1. Al4SiO8 in C2/m, neutral Al interstitial, 26-atom cell: mBJ (remark: doubtful) net μ$_{spin}$ per cell 1 μB
2. rock-salt CsI, neutral I vacancy defect (VI), calculated in a cell of 32 atoms: GGA-PBEsol net μ$_{spin}$ per cell 0.999 μB, largest local spin magnetic moment μ$_{spin}$ 0.009 μB